Simulation summary

Calculations on interstitial magnesium (Mg_i) diffusion in HfB2 (space group P6/mmm, hexagonal) with r2SCAN yield a magnetic moment of the magnesium atom in the minimum-energy configuration of 0 μ_B, a ΔV_rel (ground state) of 26.1 Å3, a nearest magnesium-boron separation in the lowest-energy state of 2.05 Å and a nearest magnesium-hafnium separation in the lowest-energy state of 2.60 Å.
Calculations on magnesium diffusing by the vacancy mechanism in Ni2Al3 (space group P-3m1, trigonal) (initial configuration Mg on Ni site plus V(Ni), ground-state pair has Mg shifted to the Al site) with r2SCAN yield a magnetic moment of the magnesium atom in the minimum-energy configuration of 0 μ_B, a ΔV_rel (ground state) of 9.5 Å3, a nearest magnesium-aluminum separation in the lowest-energy state of 2.66 Å and a nearest magnesium-nickel separation in the lowest-energy state of 2.68 Å.
Calculations on Mg migration by the vacancy mechanism in Hf (space group P63/mmc) (on Hf's site, paired with a vacancy of Hf) with r2SCAN yield a magnetic moment of the magnesium atom in the minimum-energy configuration of 0 μ_B, a ΔV_rel (ground state) of -9.0 Å3 and a nearest magnesium-hafnium separation in the lowest-energy state of 3.12 Å.